DFT results

1. (11-20)-oriented wurtzite manganese monotelluride surface, t_film = 6.6 Å: GGA-PBEsol (remark: not the ground state) maximum spin magnetic moment on a single atom 4.298 μB
2. GaAl2B2N5 [Imm2], (010) surface, 7.1 Å film: GW (G0W0 from r²SCAN) computed E_g (direct) 3.336 eV
3. Ca2CrTaO6 [C2/m], neutral Ca vacancy, 40-atom cell, from the pure elements: HSE (remark: not the ground state; doubtful: it includes the strain energy of another functional's geometry) formation enthalpy 8.43 eV
4. MoPAs [Cmc2_1]: r²SCAN density of states within about 0.2 eV of the Fermi energy 0.162 states/eV per atom
5. PbCd3S4 [Pm], neutral V_{Cd} center (site 1 of 3), supercell size: 32 atoms: HSE average outward displacement of the defect's nearest neighbors -0.256 Å, maximum change in position of a host atom 0.917 Å
6. Zn3S2Se [P21], B substituting for Zn (site 2 of 3), 1 in 12: r²SCAN energy of substitution 3.81 eV
7. Pt5Ni3Ge7Si [Pm], As_{Ge} center (site 7 of 7), 1 out of 21: HSE density of states within about 0.4 eV of the Fermi energy 0.234 states/eV per atom
8. LaCr2P2 [I4/mmm]: GGA-PBEsol heat of formation -0.85 eV per atom
9. V2Mo3Cr4 [P-3m1]: SCAN+rVV10 (remark: doubtful: it includes the strain energy of another functional's geometry) heat of formation 0.06 eV per atom
10. (100)-oriented CoPt2Cu4 surface [Immm], t_film = 6.7 Å: r²SCAN+rVV10 work function Φ 4.59 eV
11. (100)-oriented LaCuZnGa2 surface [I-4m2], t_film = 6.4 Å: LDA (remark: doubtful) density of states within about 0.2 eV of the Fermi energy 0.662 states/eV per atom
12. ZrS2I2 [P-1]: rev-vdW-DF2 heat of formation -1.23 eV per atom
13. ordered Ti0.5Hf0.5S2 [C2/m]: r²SCAN+D3(BJ) atomic volume 20.6 Å³ per atom
14. A15 Ti3Ir, Mg_{Ir} center, 1 out of 8: r²SCAN density of states within about 0.4 eV of the Fermi energy 1.266 states/eV per atom
15. NaBaHfNbO6 [F-43m], W substituting for Nb, 1 in 4: HSE (remark: doubtful) total spin magnetic moment of the cell 0.500 μB, maximum spin magnetic moment on a single atom 0.276 μB
16. (110)-oriented Cu2CdSiS2Se2 surface [Fmm2], t_film = 8.3 Å: HISS (remark: doubtful: it includes the strain energy of another functional's geometry) surface formation energy 0.76 J/m^2
17. (110)-oriented HfZr4Zn surface [P4/mmm], t_film = 8.9 Å: GGA-PBEsol work function Φ 4.02 eV
18. Pt4MgGa5 [Cm]: HSE12s+SOC computed electronic band gap 0.00 eV
19. HfTi4NbN6 [Pm]: HSE density of states within about 0.4 eV of the Fermi energy 0.303 states/eV per atom
20. ScCo2ZnGe2 [P-3m1]: r²SCAN+rVV10 density of states within about 0.4 eV of the Fermi energy 0.611 states/eV per atom
21. CsIn3 [I-4m2], Ge_{In} center (5-fold site), 11.1% Ge-doped: HSE computed energy gap between occupied and unoccupied states 0.000 eV
22. Zr2FePtSb2 [I-42d], neutral Fe-on-Pt antisite, 24-atom cell: GGA-PBEsol (remark: doubtful) total spin magnetic moment of the cell 2 μB
23. (11-20)-oriented Mn2Rh3Sb surface [P-3m1], t_film = 8.7 Å: HSE net spin moment 1.65 μ_B/atom
24. Nb3Sb2Te5 [I-43m], Pb_{Sb} center, 1 out of 8: vdW-DF2 energy of substitution 0.76 eV